DFT results

1. SrGd$_{2}$O$_{4}$(001) grown on InSe(0001) (P$\bar{6}$m2): r2SCAN+rVV10 with HSE06 band edges (remark: 4f levels left out) hole barrier from SrGd$_{2}$O$_{4}$ into InSe -0.709 eV, electron barrier from InSe into SrGd$_{2}$O$_{4}$ 3.28 eV
2. Sb$_{2}$S$_{3}$(100) grown on CuGaSe$_{2}$(110): r2SCAN+rVV10 with HSE06 band edges hole barrier from Sb$_{2}$S$_{3}$ into CuGaSe$_{2}$ -0.933 eV, electron barrier from CuGaSe$_{2}$ into Sb$_{2}$S$_{3}$ -0.512 eV
3. P63/mmc Al5C3N(0001) on P6322 BaAl2O4(0001): r2SCAN+rVV10 with HSE06 band edges hole barrier from Al$_{5}$C$_{3}$N into BaAl$_{2}$O$_{4}$ 3.06 eV, electron barrier from BaAl$_{2}$O$_{4}$ into Al$_{5}$C$_{3}$N -0.269 eV
4. BaCu$_{2}$S$_{2}$(100) grown on CaTiO$_{3}$(100): r2SCAN+rVV10 with HSE06 band edges hole barrier from BaCu$_{2}$S$_{2}$ into CaTiO$_{3}$ 2.97 eV, electron barrier from CaTiO$_{3}$ into BaCu$_{2}$S$_{2}$ 1.08 eV
5. WS$_{2}$(0001) grown on GaAs(110): r2SCAN+rVV10 with HSE06 band edges hole barrier from WS$_{2}$ into GaAs -0.328 eV, electron barrier from GaAs into WS$_{2}$ -0.130 eV
6. F-43m ZnTe(110) on F-43m ScPtSb(110): r2SCAN+rVV10 with HSE06 band edges hole barrier from ZnTe into ScPtSb -1.46 eV, electron barrier from ScPtSb into ZnTe -0.202 eV
7. F-43m GaN(110) on Fm-3m Li2S(110): r2SCAN+rVV10 with HSE06 band edges hole barrier from GaN into Li$_{2}$S 0.0907 eV, electron barrier from Li$_{2}$S into GaN -1.23 eV
8. InI(001) grown on tetragonal BaTiO$_{3}$(110), lattice match 2: r2SCAN+rVV10 with HSE06 band edges hole barrier from InI into BaTiO$_{3}$ 2.52 eV, electron barrier from BaTiO$_{3}$ into InI 0.650 eV
9. ErNiSb(110) grown on Si(110): r2SCAN+rVV10 with HSE06 band edges (remark: 4f levels left out) hole barrier from ErNiSb into Si 0.316 eV, electron barrier from Si into ErNiSb -0.402 eV
10. Ba$_{2}$ZnSb$_{2}$(110) grown on Bi$_{2}$Se$_{3}$(0001): r2SCAN+rVV10 with HSE06 band edges hole barrier from Ba$_{2}$ZnSb$_{2}$ into Bi$_{2}$Se$_{3}$ 1.12 eV, electron barrier from Bi$_{2}$Se$_{3}$ into Ba$_{2}$ZnSb$_{2}$ 1.52 eV
11. hexagonal BN(0001) grown on SrGeTeO$_{6}$(0001): r2SCAN+rVV10 with HSE06 band edges hole barrier from BN into SrGeTeO$_{6}$ -0.932 eV, electron barrier from SrGeTeO$_{6}$ into BN -0.662 eV
12. GdAlO$_{3}$(001) grown on Hf$_{2}$N$_{2}$S(01$\bar{1}$1): r2SCAN+rVV10 with HSE06 band edges (remark: 4f levels left out) hole barrier from GdAlO$_{3}$ into Hf$_{2}$N$_{2}$S -3.09 eV, electron barrier from Hf$_{2}$N$_{2}$S into GdAlO$_{3}$ 2.00 eV
13. SrO(100) grown on SrCaGe(001): r2SCAN+rVV10 with HSE06 band edges hole barrier from SrO into SrCaGe -3.58 eV, electron barrier from SrCaGe into SrO 0.337 eV
14. InP(110) grown on Ge$_{3}$N$_{4}$(10$\bar{1}$0): r2SCAN+rVV10 with HSE06 band edges hole barrier from InP into Ge$_{3}$N$_{4}$ 1.33 eV, electron barrier from Ge$_{3}$N$_{4}$ into InP -1.11 eV
15. CaTe(100) grown on AgTcO$_{4}$(112): r2SCAN+rVV10 with HSE06 band edges hole barrier from CaTe into AgTcO$_{4}$ 2.32 eV, electron barrier from AgTcO$_{4}$ into CaTe 1.83 eV
16. I-42d AgInSe2(101) on Pmc21 AlGaN2(100) [wurtzite (11-20)]: r2SCAN+rVV10 with HSE06 band edges hole barrier from AgInSe$_{2}$ into AlGaN$_{2}$ 1.33 eV, electron barrier from AlGaN$_{2}$ into AgInSe$_{2}$ -2.17 eV